Computed values

crystal; symmetry; method; result
Na6Au7Cd16; Fm-3m; r2SCAN meta-GGA; "orbital-resolved DOS at E_F for Au 5d (eV⁻¹ per Au atom) 0.053; orbital-resolved DOS at E_F for Cd 4d (eV⁻¹ per Cd atom) 0.005"
Ca2Ir3ZnSi4; P-4m2, no. 115; r2SCAN meta-GGA; "orbital-resolved DOS at E_F for Ca 3d (eV⁻¹ per Ca atom) 0.42; orbital-resolved DOS at E_F for Ir 5d (eV⁻¹ per Ir atom) 0.56; orbital-resolved DOS at E_F for Zn 3d (eV⁻¹ per Zn atom) 0.021; orbital-resolved DOS at E_F for Si 3p (eV⁻¹ per Si atom) 0.44"
YNiZn2; Cmcm, no. 63; r2SCAN meta-GGA; "orbital-resolved DOS at E_F for Y 4d (eV⁻¹ per Y atom) 0.77; orbital-resolved DOS at E_F for Ni 3d (eV⁻¹ per Ni atom) 0.40; orbital-resolved DOS at E_F for Zn 3d (eV⁻¹ per Zn atom) 0.012"
stannite Cu2HgGeTe4; -; r2SCAN+rVV10; "orbital-resolved DOS at E_F for Cu 3d (eV⁻¹ per Cu atom) 0.029; orbital-resolved DOS at E_F for Hg 5d (eV⁻¹ per Hg atom) 0.003; orbital-resolved DOS at E_F for Ge 4s (eV⁻¹ per Ge atom) 0.006; orbital-resolved DOS at E_F for Ge 4p (eV⁻¹ per Ge atom) 0.004; orbital-resolved DOS at E_F for Te 5s (eV⁻¹ per Te atom) 0.001; orbital-resolved DOS at E_F for Te 5p (eV⁻¹ per Te atom) 0.038"
Ti6RhIr; Cmmm, no. 65; r2SCAN meta-GGA; "orbital-resolved DOS at E_F for Ti 3d (eV⁻¹ per Ti atom) 0.58; orbital-resolved DOS at E_F for Rh 4d (eV⁻¹ per Rh atom) 0.19; orbital-resolved DOS at E_F for Ir 5d (eV⁻¹ per Ir atom) 0.14"
Ba2Ir4GaGe4; Cmcm; r2SCAN meta-GGA; "orbital-resolved DOS at E_F for Ba 5d (eV⁻¹ per Ba atom) 0.30; orbital-resolved DOS at E_F for Ir 5d (eV⁻¹ per Ir atom) 0.27; orbital-resolved DOS at E_F for Ga 4s (eV⁻¹ per Ga atom) 0.057; orbital-resolved DOS at E_F for Ga 4p (eV⁻¹ per Ga atom) 0.30; orbital-resolved DOS at E_F for Ge 4s (eV⁻¹ per Ge atom) 0.028; orbital-resolved DOS at E_F for Ge 4p (eV⁻¹ per Ge atom) 0.26"
Ba5SrSb4; C2/m, no. 12; r2SCAN+rVV10; "orbital-resolved DOS at E_F for Ba 5d (eV⁻¹ per Ba atom) 0.045; orbital-resolved DOS at E_F for Sr 4d (eV⁻¹ per Sr atom) 0.032; orbital-resolved DOS at E_F for Sb 5s (eV⁻¹ per Sb atom) 0.001; orbital-resolved DOS at E_F for Sb 5p (eV⁻¹ per Sb atom) 0.036"
Zr2CoNi6; C2/m, no. 12; r2SCAN meta-GGA; "orbital-resolved DOS at E_F for Zr 4d (eV⁻¹ per Zr atom) 0.70; orbital-resolved DOS at E_F for Co 3d (eV⁻¹ per Co atom) 1.07; orbital-resolved DOS at E_F for Ni 3d (eV⁻¹ per Ni atom) 0.66"